DFT results

- monoclinic ZrO2 (P21/c), Hf on Zr's site next to Y on Zr's site, charge -1, atom: Y with 7 O at 2.17 to 2.35 Å, part of the defect: HSE06 ΔSCF on r2SCAN geometries (remark: such values missed their lab check, which had only other elements) Y 3d core-level binding energy shift relative to substitutional Y on the Zr site in charge state -1 0.02 eV
- C-type Y2O3, F-N pair (F_O–N_O), charge 0, atom: Y with 1 N at 2.20 Å, 4 O at 2.20 to 2.38 Å and 1 F at 2.52 Å, 2.2 Å from the defect: HSE06 ΔSCF on r2SCAN geometries (remark: such values missed their lab check, which had only other elements) Y 3d binding energy shift with respect to the corresponding site in the pristine bulk -0.40 eV, Y 3d XPS chemical shift vs. the mean of all yttrium sites in the defect-free crystal -0.42 eV
- α-Al2O3 (R-3c), N on O's site next to Y on Al's site, charge +1, atom: Y with 9 O at 2.08 to 3.07 Å and 1 N at 2.19 Å, part of the defect: HSE06 ΔSCF on r2SCAN geometries (remark: such values missed their lab check, which had only other elements) Y 3d core-level binding energy shift relative to substitutional Y on the Al site in charge state 0 0.89 eV